First-principles data

- arsenic vacancy near the interface between Al2O3 and In-terminated InAs(001), 2.0 Å into the InAs from interface 1, the upper cation-terminated (001) face of InAs against Al2O3, at a site bonded to 4 In, Fermi level at the VBM of InAs, against grey As: HSE06 (remark: one site in one model; includes a wider rearrangement of the stack; the defect moves or rebonds away from this site; not checked against measurements) formation energy (charge -1) 2.89 eV